Calculated properties

| Crystal | Space group | Case | Functional | Remark | Specific surface energy [J/m²] |
|---|---|---|---|---|---|
| mu-Ni6Ta7 | - | (10-11) slab, no spin | DFT (r2SCAN) | - | 2.84 |
| CuGa2Ti | P4/mmm, no. 123 | (100) slab | DFT (r2SCAN) | - | 1.72 |
| PbGe7 | P-43m | (211) surface | DFT (r2SCAN) | - | 0.85 |
| Co24HfIr7Sc16 | C2/m, no. 12 | (100) slab | DFT (r2SCAN) | - | 2.02 |
| BaHf4N6 | Cmcm, no. 63 | (130) slab | DFT (r2SCAN) | - | 1.18 |
| FeRh4Si2 | R-3m | (0001) surface | DFT (r2SCAN) | - | 1.85 |
| Ag5Cd4Li | P-1, no. 2 | (01-1) slab | DFT (r2SCAN) | - | 0.84 |
| Au7Sb | Fm-3m, no. 225 | (211) slab | DFT (r2SCAN) | - | 0.66 |
| As4CdIn4Se | R3m, no. 160 | (11-20) slab | DFT (r2SCAN) | - | 0.54 |
| Zr2Ta3Ge4 | Pnma | (110) surface | DFT (r2SCAN) | - | 1.97 |
| VTc | Pm-3m | (310) surface | DFT (r2SCAN) | - | 3.51 |
| K3O14V5 | P31m, no. 157 | (10-11) slab | DFT (r2SCAN) | may be polar | 0.55 |
| GaMn2Zn | P4/mmm, no. 123 | (100) slab | DFT (r2SCAN) | - | 1.48 |
| Ag8Al3 | C2/m | (31-2) surface | DFT (r2SCAN) | - | 0.92 |
| NiAs-type STi | - | (20-21) slab | DFT (r2SCAN) | - | 1.24 |
| wurtzite-kesterite Ag2S4SnZn | - | (032) slab | DFT (r2SCAN) | perhaps lowered by a distortion | 0.36 |
| rock-salt GaN | Fm-3m, no. 225 | (331) slab | DFT (r2SCAN) | may be polar | 2.21 |
| Ba2S2Se2Si | P2_1/m, no. 11 | (011) slab | DFT (r2SCAN) | - | 0.33 |
| NiAuIn2 | P-3m1 | (01-11) surface, no spin | RPBE | - | 0.67 |
| Ni5HfO4(BO3)2 | Pnma | (110) surface | r2SCAN+U | - | 1.20 |
| OsSiV6 | Pm-3, no. 200 | (210) slab | DFT (r2SCAN) | - | 2.92 |
| N4Ta2Zn | Fd-3m, no. 227 | (311) slab | DFT (r2SCAN) | - | 1.73 |
| As2CuO6 | C2/m, no. 12 | (021) slab | r2SCAN+U+rVV10 | - | 1.08 |
| Ag2HgSnSe2S2 | C2 | (110) surface | r2SCAN+rVV10 | - | 0.42 |